{"formula": "Ta2O3Cl3", "sg": "P4/mmm", "case": "gap: G0W0, wavelength: 589, thickness: 500", "xc": "r2SCAN with independent particles and G0W0's gap", "linear absorption coefficient at a wavelength of 589 nm [per μm]": 0.00, "theoretical maximum solar cell efficiency for a film 500 nm thick [%]": 3.3, "IPA optical dielectric constant": 3.00}